DFT results

LAK ΔSCF on r2SCAN geometries run on amorphous InGaZnO4 cooled from the melt at 3 K/ps, In atom (neighbours O at 2.06, 2.09, 2.22, 2.23, 2.26 and 2.26 Å; nearest metal Ga at 3.02 Å; 2.8 Å from the defect) at interstitial H (charge +1; as a hydroxyl; nearest metals Ga at 2.5 Å, Zn at 2.7 Å, Zn at 2.7 Å, In at 2.8 Å and Zn at 2.8 Å) (remark: not checked against measurements; a learned potential made the glass; without the cell's charged background, about 0.2 eV higher per unit of positive charge) finished: In 3d core-level binding energy shift relative to the In average in the defect-free film = 0.06 eV